Simulation summary

unsupported (001) nanosheet comprising 2 cationic layers of orthorhombic Pca21-Hf0.5Zr0.5O2, polar axis c, Hf and Zr in alternate planes, in-plane lattice relaxed, with areas as cut, bare, faces named by its polarization as cut
functional: one-shot HSE06 on r2SCAN+rVV10 orbitals and geometries
remark: not checked against measurements
energy of the crystal that it was cut from relative to the bulk monoclinic (P21/c) phase: 66.7 meV per cation